Sr<sub>4</sub>As<sub>2</sub>ClBr (#2), at a pressure of 6 GPa / HSE06 hybrid DFT / electron effective mass 0.31 electron masses
Pb2FeNbO6 (Fm-3m), on the lattice of Pb2AlNbO6 / DFT (PBEsol) / magnetic moment 0.10 μB per atom
LiNaPb<sub>2</sub>Cl<sub>6</sub> (lithium sodium lead chloride) (#146), R3 site ordering, fraction of unlike pairs = 12% / r2SCAN meta-GGA / energy relative to the R3 order with 100% unlike pairs 32.95 meV/atom
COS (#160) / r2SCAN+D4 / volume 20.4 Å³ per atom
C<sub>32</sub>H<sub>30</sub>O<sub>8</sub>S<sub>2</sub> (#2), at a pressure of 1.5 GPa / HSE06+D3(BJ) (remark: doubtful: the cell isn't fully relaxed) / calculated band gap 1.23 eV
intermetallic YZnSn (#194), (0001) biaxial strain, ε = +0.5% / r2SCAN+D3(BJ) / density of states within about 0.2 eV of the Fermi level 0.424 states/eV per atom / energy relative to the unstrained cell 0.495 meV/atom / mean in-plane stress, positive in tension 0.670 GPa
Na<sub>3</sub>SeO<sub>4</sub>F (#140) / SevenNet-l3i5 (machine-learned potential) / lowest optical phonon at the zone centre (negative if imaginary) -99.48 cm⁻¹
Sr3Al3Si2SbO14 (P321) / DD-r2SCANH / calculated band gap 7.77 eV
HfInTe2 (R-3m) / r2SCAN meta-GGA / density of states within about 0.2 eV of the Fermi level 0.508 states/eV per atom / mean Fermi velocity 5.663 10⁵ m/s
BaYAs (barium yttrium arsenide) (#139) / GAM / volume 33.5 Å³ per atom
GaAl<sub>3</sub>N<sub>3</sub>As (#156) / SCAN+rVV10 / volume 13.0 Å³ per atom
SiO<sub>2</sub> (#14) / DFT (PBEsol) / lowest optical phonon at the zone centre (negative if imaginary) 10.32 cm⁻¹ / mean electronic relative permittivity 2.126 / long-wavelength refractive index (mean over directions) 1.458; vs lab value: SiO2 (phase not stated): electronic permittivity 2.3 (from n squared); SiO2 (quartz, P3121): refractive index 1.544 (optical frequencies)